a free-standing (001) film of 6 cation layers cut from polar orthorhombic (Pca21) ZrO2, polar axis c, 1×2 cell, with 2 × (OH⁻ added on the positive face and H⁺ added on the negative face), doped with 1 Al for Zr and 1 F for O per 53 Å² cell, dopants in the middle layers by one-shot HSE06 on r2SCAN+rVV10 orbitals and geometries (remark: not checked against measurements; includes a rearrangement of a face) -> energy of solution per Al ion, corundum and HF taken up, monoclinic ZrO2 and H2O given off -0.210 eV per Al
a free-standing (111) film of 6 cation layers cut from monoclinic (P21/c) HfO2, bare, doped with 1 Al for Hf and 1 interstitial H per 49 Å² cell, dopants in the second cation layer by PBEsol on r2SCAN+rVV10 geometries (remark: not checked against measurements) -> Al dopant formation energy with α-Al2O3 and H2O as sources and monoclinic HfO2 as sink 0.841 eV per Al, change in the vacuum level difference across the slab relative to the undoped slab (surface closer to the dopants minus surface farther away) 0.00 eV